compound; symmetry; system; method; result
Ni2CaLiGe2; P-3m1; (01-11) slab, without spin polarization; DFT-r2SCAN; work function 3.39 eV
In3AsS2; Pmn21; -; DFT-HSE06; theoretical band gap 1.46 eV
rocksalt ScAs; Fm-3m; -; r2SCAN, intrinsic part, bands filled at 300 K; "spin Hall conductivity in r2SCAN with the spin along its own flow 0 ħ/e S/cm; spin Hall conductivity in r2SCAN 94 ħ/e S/cm"
Al2Ba3P4; C2/c; -; DFT-r2SCAN; bulk modulus 47 GPa
BiNd2O2; I4/mmm; -; DFT-PBEsol; volume 21.8 Å³ per atom
D019 GaFe3; -; (11-20) slab; DFT-r2SCAN; surface energy 2.03 J/m²
Ga3SiCN3; Pm; -; r2SCAN, of the electrons alone, at long wavelengths; "birefringence 0.046; refractive index 2.366"
AgPd5Te; P4/mmm; -; Boltzmann equation in the hybrid HSE06; "share of the lattice thermal conductivity that is tunnelling between modes at 300 K by the Boltzmann equation in HSE06 8.82 %; mean width of the phonons, as a share of their frequency, in HSE06 at 300 K 3.0 %"